Computed values

1. α-trilithium hexafluoroaluminate, at T = 300 K: r2SCAN meta-GGA phonon frequency below which 50% of the heat is carried for a grain size of 100 nm 72 1/cm, phonon frequency below which 90% of the heat is carried for a grain size of 100 nm 224 1/cm
2. Mg2CrN3 (Cmc2_1), at T = 300 K: r2SCAN meta-GGA phonon frequency below which 50% of the heat is carried for a grain size of 100 nm 143 1/cm, phonon frequency below which 90% of the heat is carried for a grain size of 100 nm 277 1/cm
3. ordered MgSn0.5Ge0.5N2 (Pmn2_1), at T = 300 K: r2SCAN meta-GGA phonon frequency below which 50% of the heat is carried for a grain size of 100 nm 114 1/cm, phonon frequency below which 90% of the heat is carried for a grain size of 100 nm 293 1/cm
4. Ca2Sn3O8 (P6_3mc), at T = 600 K: r2SCAN meta-GGA phonon frequency below which 50% of the heat is carried for a grain size of 100 nm 72 1/cm, phonon frequency below which 90% of the heat is carried for a grain size of 100 nm 240 1/cm
5. Sr3B2Se6 (C2/c), at T = 600 K: r2SCAN+rVV10 phonon frequency below which 50% of the heat is carried for a grain size of 100 nm 40 1/cm, phonon frequency below which 90% of the heat is carried for a grain size of 100 nm 86 1/cm
6. La2CuS4 (P2_1/c), at T = 300 K: r2SCAN meta-GGA phonon frequency below which 50% of the heat is carried for a grain size of 100 nm 39 1/cm, phonon frequency below which 90% of the heat is carried for a grain size of 100 nm 202 1/cm
7. RbHoO2 (R-3m), at T = 300 K: r2SCAN meta-GGA phonon frequency below which 50% of the heat is carried for a grain size of 100 nm 94 1/cm, phonon frequency below which 90% of the heat is carried for a grain size of 100 nm 174 1/cm
8. CeNF (P4/nmm), at T = 600 K: r2SCAN meta-GGA phonon frequency below which 50% of the heat is carried for a grain size of 100 nm 140 1/cm, phonon frequency below which 90% of the heat is carried for a grain size of 100 nm 430 1/cm
9. LaScSe3 (Pnma), at T = 600 K: r2SCAN+rVV10 phonon frequency below which 50% of the heat is carried for a grain size of 100 nm 60 1/cm, phonon frequency below which 90% of the heat is carried for a grain size of 100 nm 159 1/cm
10. Cs2SnGe3O9 (P6_3/m), at T = 600 K: r2SCAN meta-GGA phonon frequency below which 50% of the heat is carried for a grain size of 100 nm 47 1/cm, phonon frequency below which 90% of the heat is carried for a grain size of 100 nm 274 1/cm
11. BaLaAgO3 (P2_1/m), at T = 300 K: r2SCAN meta-GGA phonon frequency below which 50% of the heat is carried for a grain size of 100 nm 58 1/cm, phonon frequency below which 90% of the heat is carried for a grain size of 100 nm 162 1/cm
12. rhombohedral boron carbide (R-3m), at T = 300 K: r2SCAN meta-GGA phonon frequency below which 50% of the heat is carried for a grain size of 100 nm 272 1/cm, phonon frequency below which 90% of the heat is carried for a grain size of 100 nm 492 1/cm
13. IrAsS4 (C2/m), at T = 600 K: r2SCAN+rVV10 phonon frequency below which 50% of the heat is carried for a grain size of 100 nm 86 1/cm, phonon frequency below which 90% of the heat is carried for a grain size of 100 nm 186 1/cm
14. CdSiSb2 (I-42d), at 300 K: r2SCAN+rVV10 phonon frequency below which 50% of the heat is carried for a grain size of 100 nm 49 1/cm, phonon frequency below which 90% of the heat is carried for a grain size of 100 nm 116 1/cm
15. InAl2N3 (Cc), at T = 300 K: r2SCAN meta-GGA phonon frequency below which 50% of the heat is carried for a grain size of 100 nm 120 1/cm, phonon frequency below which 90% of the heat is carried for a grain size of 100 nm 363 1/cm
16. CuCo4GaS8 (F-43m), at T = 300 K: r2SCAN meta-GGA phonon frequency below which 50% of the heat is carried for a grain size of 100 nm 88 1/cm, phonon frequency below which 90% of the heat is carried for a grain size of 100 nm 198 1/cm